First-principles data

An erbium dopant on a terbium site in orthorhombic CsTbZnSe3 (space group Cmcm) (in the growth that favours it most) was studied in r2SCAN+rVV10 with HSE06 band edges, where its energy of formation for net charge +2 with the electron chemical potential at the VBM equals 0.78 eV and its energy of formation for net charge 0 with the electron chemical potential at the VBM equals 0.02 eV.
Within r2SCAN with HSE06 band edges, an aluminum dopant on a zinc site in tetragonal Zn2OS (space group I-42d) is found to have a charge-state transition level (1+/0) referenced to the VBM of 2.53 eV and a charge-state transition level (1+/0) under the CBM of 0.03 eV.
The (001) face of tetragonal TlSn2Br5 (space group I4/mcm) (terminated by half a layer of Sn2Br over 2 Br, from the bulk band edges) was studied in r2SCAN+rVV10, where its E_vac − E_VBM equals 5.89 eV.
Within PBE0, Hf on Si's site next to interstitial Li in alpha-quartz SiO2 (space group P3221) (remark: the host may rearrange around Hf_Si–Li_i(-1); the host may rearrange around Li_i(-1)) is found to have a complex binding energy for (Hf_Si-Li_i)^{1-} formed from Hf_Si^{0} + Li_i^{1-} (energy cost of separating the pair) of 1.19 eV.